r²SCAN+rVV10 gives CoSi2(110) [Fm-3m] covered by ScB2(10-11) [P6/mmm] a work of separation W_sep of 3.35 J/m², a minimum distance across the interface d_min of 1.95 Å and a contact potential difference (CPD) of -1.17 eV.
r²SCAN+rVV10 gives FeRh(110) [Pm-3m] covered by Ba3SnO(110) [Pm-3m] a work of separation W_sep of 1.43 J/m², a minimum distance across the interface d_min of 3.19 Å and a contact potential difference (CPD) of -2.89 eV.
r²SCAN+rVV10 gives ZnGeP2(100) [I-42d] covered by Cs2S(100) [Pnma] a work of separation W_sep of 0.875 J/m², a minimum distance across the interface d_min of 2.35 Å and a potential step due to the interface dipole of -3.41 eV.
r²SCAN+rVV10 gives P63/mmc Sr(10-10) on Fm-3m Cu(110), fit 3 a work of separation W_sep of 2.12 J/m², a minimum distance across the interface d_min of 2.84 Å and a contact potential difference (CPD) of -1.89 eV.